Computed values

compound  case  method  remark  result
InGaZnO4 (amorphous, quench rate = 3 K/ps)  Zn atom (neighbours O at 1.97, 1.99 and 2.02 Å; H at 1.66 Å; nearest metal Zn at 3.02 Å; 1.66 Å from the defect) at an O vacancy holding one H (charge -1; as H on metal; the missing O was bonded to 2 In and 2 Zn; nearest metals In at 1.7 Å, Zn at 1.9 Å, In at 2.1 Å, Zn at 2.4 Å and Ga at 3.4 Å)  HSE06 ΔSCF on r2SCAN geometries  not checked against measurements; a learned potential made the glass; it may ionize in a larger cell; metals trap two of the electrons, and in HSE06 such forms are almost never as stable as charge +1; without the cell's charged background, about 0.2 eV higher per unit of positive charge  Zn 2p core-level binding energy shift relative to the Zn average in the defect-free film 0.04 eV
amorphous In-Zn oxide (In:Zn = 1:5)  Zn atom (with a share of the trapped electrons; neighbours O at 1.98, 2.05 and 2.12 Å; nearest metal Zn at 2.37 Å; 2.39 Å from the defect) at interstitial H (charge -1; as a hydroxyl; nearest metals Zn at 2.4 Å, Zn at 2.5 Å, Zn at 2.7 Å, Zn at 2.8 Å and Zn at 2.8 Å)  HSE06 ΔSCF on r2SCAN geometries  not checked against measurements; a learned potential made the glass; it may ionize in a larger cell; metals trap two of the electrons, and in HSE06 such forms are almost never as stable as charge +1; without the cell's charged background, about 0.2 eV higher per unit of positive charge  Zn 2p core-level binding energy shift relative to the Zn average in the defect-free film -0.10 eV
amorphous Ga-Zn oxide (Ga:Zn = 1:2)  Zn atom (neighbours O at 1.90, 1.90, 1.98 and 2.28 Å; nearest metal Ga at 2.92 Å; 2.72 Å from the defect) at interstitial H (charge +1; as a hydroxyl; nearest metals Ga at 2.4 Å, Zn at 2.5 Å, Zn at 2.5 Å, Zn at 2.7 Å and Zn at 2.7 Å)  HSE06 ΔSCF on r2SCAN geometries  not checked against measurements; a learned potential made the glass; includes a lasting rearrangement of the glass; without the cell's charged background, about 0.2 eV higher per unit of positive charge  Zn 2p core-level binding energy shift relative to the Zn average in the defect-free film -0.17 eV
amorphous multicomponent oxide with In, Ga and Zn cations in a mole ratio of 5:1:3  Zn atom (neighbours O at 1.88, 1.89 and 2.02 Å; nearest metal Zn at 2.97 Å; 2.39 Å from the defect) at an O vacancy (charge +2; the missing O was bonded to 2 In and 2 Zn; nearest metals Zn at 2.4 Å, In at 2.6 Å, Zn at 2.6 Å, In at 2.7 Å and In at 3.3 Å)  HSE06 ΔSCF on r2SCAN geometries  not checked against measurements; a learned potential made the glass; includes a lasting rearrangement of the glass; without the cell's charged background, about 0.2 eV higher per unit of positive charge  Zn 2p core-level binding energy shift relative to the Zn average in the defect-free film 0.98 eV
a-In-Zn-O (cation ratio In:Zn = 5:1)  Zn atom (neighbours O at 1.95, 2.00 and 2.07 Å; H at 1.65 Å; nearest metal In at 3.10 Å; 1.65 Å from the defect) at an O vacancy holding two H (charge 0; as two H on metals; the missing O was bonded to 2 In and 1 Zn; nearest metals Zn at 2.0 Å, In at 2.2 Å, In at 2.5 Å, Zn at 2.7 Å and In at 3.5 Å)  HSE06 ΔSCF on r2SCAN geometries  not checked against measurements; a learned potential made the glass; includes a lasting rearrangement of the glass  Zn 2p core-level binding energy shift relative to the Zn average in the defect-free film 0.24 eV
non-crystalline Al2O3 layer over a non-crystalline InGaZnO4 underlayer  Zn atom (bonded to 3 O at 1.84 to 1.99 Å; 4.0 Å from the defect's centre; 0.4 Å into the amorphous InGaZnO4 from the interface) at N on O's site with added H (charge +5; spin moment 1 μB; 3.7 Å into the amorphous InGaZnO4 from the interface) in a stack  HSE06 ΔSCF  atoms' shifts narrowly missed their lab check; one small model of the interface; the mean of any spin-split line; includes a wider rearrangement of the stack; an unsure alignment; atoms move off their sites  EB(Zn 2p, with defect) − EB(Zn 2p, same atom without defect) 2.15 eV
a-In-Zn-O (cation ratio In:Zn = 1:1)  Zn atom (neighbours O at 2.06, 2.07, 2.09 and 2.29 Å; H at 1.74 Å; nearest metal Zn at 2.78 Å; 1.74 Å from the defect) at an O vacancy with one H 2.3 Å away (charge -1; as H on metal; the missing O was bonded to 1 In and 3 Zn; the metals nearest to the vacant site are In at 1.9 Å, Zn at 2.0 Å, Zn at 2.2 Å, Zn at 2.2 Å and In at 3.0 Å)  LAK ΔSCF on r2SCAN geometries  not checked against measurements; a learned potential made the glass; it may ionize in a larger cell; metals trap two of the electrons, and in HSE06 such forms are almost never as stable as charge +1; without the cell's charged background, about 0.2 eV higher per unit of positive charge  Zn 2p core-level binding energy shift relative to the Zn average in the defect-free film 0.03 eV
amorphous multicomponent oxide with In, Ga and Zn cations in a mole ratio of 1:3:2  Zn atom (neighbours O at 1.94, 1.94, 1.99 and 2.15 Å; nearest metal Ga at 2.98 Å), pristine, quenched model 8  LAK ΔSCF on r2SCAN geometries  not checked against measurements; a learned potential made the glass  Zn 2p core-level binding energy shift relative to the Zn average in the defect-free film 0.08 eV
a-Ga-Zn-O (cation ratio Ga:Zn = 2:1)  Zn atom (neighbours O at 1.91, 1.94, 1.98 and 2.15 Å; nearest metal Zn at 2.89 Å; 2.56 Å from the defect) at interstitial H (charge +1; as a hydroxyl; nearest metals Ga at 2.3 Å, Zn at 2.6 Å, Zn at 2.6 Å, Ga at 3.1 Å and Zn at 3.1 Å)  r2SCAN ΔSCF  not checked against measurements; a learned potential made the glass; without the cell's charged background, about 0.2 eV higher per unit of positive charge  Zn 2p core-level binding energy shift relative to the Zn average in the defect-free film 0.19 eV
amorphous multicomponent oxide with In, Ga and Zn cations in a mole ratio of 2:1:3  Zn atom (neighbours O at 1.92, 1.96 and 1.99 Å; H at 1.65 Å; nearest metal Zn at 2.59 Å; 1.65 Å from the defect) at interstitial H (charge -1; as H on metal; nearest metals Zn at 1.6 Å, Zn at 1.7 Å, Ga at 2.5 Å, Zn at 2.5 Å and Ga at 3.0 Å)  LAK ΔSCF on r2SCAN geometries  not checked against measurements; a learned potential made the glass; usually not the lowest form at this charge; without the cell's charged background, about 0.2 eV higher per unit of positive charge  Zn 2p core-level binding energy shift relative to the Zn average in the defect-free film 0.20 eV
amorphous In-Ga-Zn oxide (In:Ga:Zn = 1:1:2)  Zn atom (neighbours O at 1.92, 2.00 and 2.05 Å; H at 1.69 Å; nearest metal Zn at 3.03 Å; 1.69 Å from the defect) at an O vacancy holding one H (charge +1; as H on metal; the missing O was bonded to 1 Ga and 3 Zn; nearest metals Zn at 1.8 Å, Zn at 1.8 Å, Zn at 2.2 Å, Ga at 2.7 Å and Zn at 3.3 Å)  LAK ΔSCF on r2SCAN geometries  not checked against measurements; a learned potential made the glass; without the cell's charged background, about 0.2 eV higher per unit of positive charge  Zn 2p core-level binding energy shift relative to the Zn average in the defect-free film 0.21 eV
amorphous multicomponent oxide with In, Ga and Zn cations in a mole ratio of 1:3:6  Zn atom (with a share of the trapped electrons; neighbours O at 1.89, 2.04 and 2.14 Å; nearest metal Zn at 2.39 Å; 3.36 Å from the defect) at interstitial H (charge -1; as a hydroxyl; nearest metals Zn at 2.2 Å, Zn at 2.4 Å, Ga at 2.4 Å, Zn at 2.7 Å and Zn at 2.8 Å)  LAK ΔSCF on r2SCAN geometries  not checked against measurements; a learned potential made the glass; metals trap two of the electrons, and in HSE06 such forms are almost never as stable as charge +1; includes a lasting rearrangement of the glass; without the cell's charged background, about 0.2 eV higher per unit of positive charge  Zn 2p core-level binding energy shift relative to the Zn average in the defect-free film -0.10 eV
amorphous multicomponent oxide with In, Ga and Zn cations in a mole ratio of 2:1:2  Zn atom (neighbours O at 1.90, 1.95, 2.00 and 2.02 Å; nearest metal Zn at 3.06 Å; 2.7 Å from the defect) at an O vacancy (charge +2; the missing O was bonded to 1 In, 1 Ga and 1 Zn; nearest metals Zn at 2.7 Å, Zn at 2.7 Å, Ga at 2.8 Å, In at 3.1 Å and Ga at 3.6 Å)  r2SCAN ΔSCF  not checked against measurements; a learned potential made the glass; includes a lasting rearrangement of the glass; without the cell's charged background, about 0.2 eV higher per unit of positive charge  Zn 2p core-level binding energy shift relative to the Zn average in the defect-free film 0.01 eV
a-Ga-Zn-O (cation ratio Ga:Zn = 1:1)  Zn atom (with a share of the trapped electrons; neighbours O at 1.92, 1.99 and 2.00 Å; nearest metal Zn at 2.55 Å; 1.64 Å from the defect) at an O vacancy (charge 0; the missing O was bonded to 1 Ga and 3 Zn; nearest metals Zn at 1.6 Å, Zn at 1.6 Å, Zn at 1.9 Å, Ga at 2.2 Å and Ga at 3.2 Å)  r2SCAN ΔSCF  not checked against measurements; a learned potential made the glass  Zn 2p core-level binding energy shift relative to the Zn average in the defect-free film 0.09 eV
a-In-Zn-O (cation ratio In:Zn = 1:2)  Zn atom (with a share of the trapped electrons; neighbours O at 1.94, 1.97 and 2.07 Å; nearest metal Zn at 2.51 Å; 1.54 Å from the defect) at an O vacancy (charge 0; the missing O was bonded to 2 In and 2 Zn; nearest metals Zn at 1.5 Å, Zn at 1.6 Å, In at 2.3 Å, In at 2.6 Å and Zn at 2.9 Å)  LAK ΔSCF on r2SCAN geometries  not checked against measurements; a learned potential made the glass  Zn 2p core-level binding energy shift relative to the Zn average in the defect-free film 0.19 eV
non-crystalline SiO2 layer over a non-crystalline InGaZnO4 underlayer  Zn atom (bonded to 4 O at 1.94 to 2.22 Å and 1 Cl at 2.43 Å; bonded to the added Cl; 0.2 Å into the amorphous InGaZnO4 from the interface) at an O vacancy with added Cl (charge +1; 2.5 Å into the amorphous InGaZnO4 from the interface) in a stack  HSE06 ΔSCF  atoms' shifts narrowly missed their lab check; one small model of the interface; includes a wider rearrangement of the stack  EB(Zn 2p, with defect) − EB(Zn 2p, same atom without defect) 0.71 eV
amorphous In-Ga-Zn oxide (In:Ga:Zn = 5:1:6)  Zn atom (neighbours O at 2.00, 2.01, 2.05, 2.16 and 2.17 Å; nearest metal Zn at 2.85 Å), defect-free, quenched sample 5  HSE06 ΔSCF on r2SCAN geometries  not checked against measurements; a learned potential made the glass  Zn 2p core-level binding energy shift relative to the Zn average in the defect-free film -0.26 eV
amorphous multicomponent oxide with In, Ga and Zn cations in a mole ratio of 3:2:1  metal with a share of the trapped electrons at an O vacancy (charge 0)  r2SCAN ΔSCF  not checked against measurements; a learned potential made the glass  mean Zn 2p core-level binding-energy shift over 5 Zn sites (relative to the Zn mean in the defect-free film) 0.13 eV; Zn 2p CLS (min. of 5 Zn sites, site BE minus average Zn BE in the defect-free film) -0.16 eV; ΔBE(Zn 2p) relative to the Zn mean in the defect-free film (max of 5 Zn sites) 0.39 eV; Zn 2p XPS BE shift variability between sites where the probed atom is Zn (1 SD, n = 5) 0.23 eV
amorphous multicomponent oxide with In, Ga and Zn cations in a mole ratio of 4:2:3  Zn atom (neighbours O at 1.92, 2.00 and 2.06 Å; H at 1.64 Å; nearest metal Zn at 2.98 Å; 1.64 Å from the defect) at an O vacancy holding one H (charge -1; as H on metal; the missing O was bonded to 2 In and 2 Zn; nearest metals In at 1.7 Å, In at 2.1 Å, Zn at 2.3 Å, Zn at 2.3 Å and In at 3.2 Å)  LAK ΔSCF on r2SCAN geometries  not checked against measurements; a learned potential made the glass; metals trap two of the electrons, and in HSE06 such forms are almost never as stable as charge +1; without the cell's charged background, about 0.2 eV higher per unit of positive charge  Zn 2p core-level binding energy shift relative to the Zn average in the defect-free film -0.04 eV
non-crystalline HfO2 layer over a non-crystalline In3GaZn2O8 underlayer  Zn atom (bonded to 4 O at 1.96 to 2.08 Å; 2.0 Å from the defect's centre; 0.1 Å into the amorphous In3GaZn2O8 from the interface) at an O vacancy (charge +2; 0.4 Å into the amorphous HfO2 from the interface) in a stack  HSE06 ΔSCF  atoms' shifts narrowly missed their lab check; one small model of the interface; includes a wider rearrangement of the stack; atoms move off their sites  EB(Zn 2p, with defect) − EB(Zn 2p, same atom without defect) 0.47 eV
amorphous In-Zn oxide (In:Zn = 1:3)  Zn atom (neighbours O at 2.02, 2.04, 2.10, 2.11 and 2.13 Å; nearest metal Zn at 2.82 Å), defect-free, quenched sample 5  HSE06 ΔSCF on r2SCAN geometries  not checked against measurements; a learned potential made the glass  Zn 2p core-level binding energy shift relative to the Zn average in the defect-free film 0.00 eV
amorphous multicomponent oxide with In, Ga and Zn cations in a mole ratio of 1:1:4  Zn atom (neighbours O at 1.97, 2.04, 2.06 and 2.37 Å; H at 1.78 Å; nearest metal Zn at 2.98 Å; 1.78 Å from the defect) at an O vacancy holding two H (charge +2; as one H on metal and a hydroxyl; the missing O was bonded to 2 In and 2 Zn; nearest metals In at 1.9 Å, Zn at 2.1 Å, Zn at 2.2 Å, Ga at 3.1 Å and In at 3.2 Å)  r2SCAN ΔSCF  not checked against measurements; a learned potential made the glass; without the cell's charged background, about 0.2 eV higher per unit of positive charge  Zn 2p core-level binding energy shift relative to the Zn average in the defect-free film 0.55 eV
amorphous multicomponent oxide with In, Ga and Zn cations in a mole ratio of 2:1:1  Zn atom (neighbours O at 1.94, 1.96, 1.98 and 2.01 Å; nearest metal Zn at 2.77 Å), pristine, quenched model 8  r2SCAN ΔSCF  not checked against measurements; a learned potential made the glass  Zn 2p core-level binding energy shift relative to the Zn average in the defect-free film -0.34 eV
amorphous HfO2 on amorphous InGaZn4O7  Zn atom (bonded to 4 O at 1.94 to 2.19 Å; 2.5 Å from the defect's centre; 1.1 Å into the amorphous InGaZn4O7 from the interface) at an O vacancy with added H (charge +3; 1.0 Å into the amorphous HfO2 from the interface) in a stack  r2SCAN ΔSCF on HSE06 geometries  atoms' shifts narrowly missed their lab check; one small model of the interface; includes a wider rearrangement of the stack; atoms move off their sites; the passivant doesn't stay bonded at the defect  EB(Zn 2p, with defect) − EB(Zn 2p, same atom without defect) 0.67 eV